DFT results

ZrAg₅ in C2/m | DFT (r2SCAN) | electric field gradient (EFG) V_zz at zirconium nuclei: 3.00 ×10²¹ V/m² | quadrupole asymmetry parameter for zirconium: 0.91 | absolute value of the nuclear quadrupole coupling constant of zirconium: 12.7 MHz | highest pure quadrupole resonance frequency of zirconium: 3.42 MHz
Pb₂PaBr₈ in C2/m | r²SCAN+rVV10 | electric field gradient (EFG) V_zz at lead nuclei: -39.9 ×10²¹ V/m² | quadrupole asymmetry parameter for lead: 0.73
palladium(II) selenide in R3m | DFT (r2SCAN) | electric field gradient (EFG) V_zz at selenium nuclei: 2.39 ×10²¹ V/m² | quadrupole asymmetry parameter for selenium: 0.02
Ac2RhBr in R-3m | r²SCAN+rVV10 | electric field gradient (EFG) V_zz at actinium nuclei: -2.57 ×10²¹ V/m² | quadrupole asymmetry parameter for actinium: 0.00 | electric field gradient (EFG) V_zz at rhodium nuclei: -5.08 ×10²¹ V/m² | quadrupole asymmetry parameter for rhodium: 0.00 | electric field gradient (EFG) V_zz at bromine nuclei: 2.18 ×10²¹ V/m² | quadrupole asymmetry parameter for bromine: 0.00
Sr₂Cu₂CoAlO₇ in Ima2 | r²SCAN+U | electric field gradient (EFG) V_zz at strontium nuclei: -8.78 ×10²¹ V/m² | quadrupole asymmetry parameter for strontium: 0.61 | absolute value of the nuclear quadrupole coupling constant of strontium: 64.7 MHz | highest pure quadrupole resonance frequency of strontium: 10.5 MHz | electric field gradient (EFG) V_zz at copper nuclei: -9.15 ×10²¹ V/m² | quadrupole asymmetry parameter for copper: 0.04
Y₂IrSb in Amm2 | DFT (r2SCAN) | electric field gradient (EFG) V_zz at antimony nuclei: -11.0 ×10²¹ V/m² | quadrupole asymmetry parameter for antimony: 0.13 | absolute value of the nuclear quadrupole coupling constant of antimony: 144 MHz | highest pure quadrupole resonance frequency of antimony: 43.2 MHz
NiSb₂F₈·6H₂O in P2₁/c | r²SCAN+U+rVV10 | electric field gradient (EFG) V_zz at nickel nuclei: -1.80 ×10²¹ V/m² | quadrupole asymmetry parameter for nickel: 0.75 | absolute value of the nuclear quadrupole coupling constant of nickel: 7.04 MHz | highest pure quadrupole resonance frequency of nickel: 3.84 MHz | electric field gradient (EFG) V_zz at antimony nuclei: -35.7 ×10²¹ V/m² | quadrupole asymmetry parameter for antimony: 0.05
KICl4 in I4/mcm | r²SCAN+rVV10 | electric field gradient (EFG) V_zz at potassium nuclei: 0.63 ×10²¹ V/m² | quadrupole asymmetry parameter for potassium: 0.00 | absolute value of the nuclear quadrupole coupling constant of potassium: 0.921 MHz | highest pure quadrupole resonance frequency of potassium: 0.460 MHz | electric field gradient (EFG) V_zz at iodine nuclei: -183 ×10²¹ V/m² | quadrupole asymmetry parameter for iodine: 0.00
TaOBrCl₂ in C2/m | r²SCAN+rVV10 | electric field gradient (EFG) V_zz at tantalum nuclei: -65.9 ×10²¹ V/m² | quadrupole asymmetry parameter for tantalum: 0.16 | absolute value of the nuclear quadrupole coupling constant of tantalum: 5051 MHz | highest pure quadrupole resonance frequency of tantalum: 1080 MHz | electric field gradient (EFG) V_zz at oxygen nuclei: -0.62 ×10²¹ V/m² | quadrupole asymmetry parameter for oxygen: 0.60
ZrIr₅ in Cmmm | DFT (r2SCAN) | electric field gradient (EFG) V_zz at zirconium nuclei: 2.19 ×10²¹ V/m² | quadrupole asymmetry parameter for zirconium: 0.04 | absolute value of the nuclear quadrupole coupling constant of zirconium: 9.31 MHz | highest pure quadrupole resonance frequency of zirconium: 2.79 MHz
Zr₄Zn₃ in P6/mmm | DFT (r2SCAN) | electric field gradient (EFG) V_zz at zinc nuclei: 4.42 ×10²¹ V/m² | quadrupole asymmetry parameter for zinc: 0.10 | absolute value of the nuclear quadrupole coupling constant of zinc: 13.0 MHz | highest pure quadrupole resonance frequency of zinc: 3.90 MHz
La₃NiRh₂InSn₂ in Amm2 | DFT (r2SCAN) | electric field gradient (EFG) V_zz at indium nuclei: -4.00 ×10²¹ V/m² | quadrupole asymmetry parameter for indium: 0.56 | absolute value of the nuclear quadrupole coupling constant of indium: 74.7 MHz | highest pure quadrupole resonance frequency of indium: 12.1 MHz | electric field gradient (EFG) V_zz at tin nuclei: 8.75 ×10²¹ V/m² | quadrupole asymmetry parameter for tin: 0.61